Computed values

When wurtzite-phase Al0.67Sc0.33N in which arsenic occupies 4.17% of the anion positions (cell and ions relaxed to zero stress, single Al32Sc16N46As2 SQS cell) is calculated with r2SCAN+rVV10, the mean BEC of Al perpendicular to c is 2.66 e, the mean Born dynamical charge of Al along [0001] or [001] (c axis) is 2.70 e, the mean BEC of Sc perpendicular to c is 3.01 e, the mean Born dynamical charge of Sc along [0001] or [001] (c axis) is 3.39 e, the mean BEC of N perpendicular to c is -2.82 e and the mean Born dynamical charge of N along [0001] or [001] (c axis) is -2.93 e. When ZrO2:Al (Pca2₁, 6.25% cation-site substitution, 1.56% of O sites vacant for charge balance) ((001) film, biaxial strain ε = +2%, one quasi-random cation arrangement in a Zr30Al2O63 cell) is calculated with r2SCAN+rVV10 (remark: the polar phase is strongly distorted), the average dynamical charge of Al, Born (transverse) is 3.35 e, the average dynamical charge of Zr, Born (transverse) is 5.32 e and the average dynamical charge of O, Born (transverse) is -2.64 e. When wurtzite AlN alloyed with Sc at 8.33% of the cation sites ((0001) film, biaxial strain ε = +2%, one quasi-random cation arrangement in an Al44Sc4N48 cell) is calculated with r2SCAN+rVV10, the mean BEC of Al perpendicular to c is 2.56 e, the mean Born dynamical charge of Al along [0001] or [001] (c axis) is 2.74 e, the mean BEC of Sc perpendicular to c is 2.91 e, the mean Born dynamical charge of Sc along [0001] or [001] (c axis) is 3.24 e, the mean BEC of N perpendicular to c is -2.59 e and the mean Born dynamical charge of N along [0001] or [001] (c axis) is -2.78 e. When wurtzite AlN with Zn on 12.5% of the cation sites and Si on 12.5% of the cation sites (stress-free, one quasi-random Al36Zn6Si6N48 cell) is calculated with r2SCAN+rVV10, the mean BEC of Al perpendicular to c is 2.58 e, the mean Born dynamical charge of Al along [0001] or [001] (c axis) is 2.72 e, the mean BEC of Si perpendicular to c is 3.11 e, the mean Born dynamical charge of Si along [0001] or [001] (c axis) is 3.24 e, the mean BEC of Zn perpendicular to c is 1.76 e and the mean Born dynamical charge of Zn along [0001] or [001] (c axis) is 1.92 e.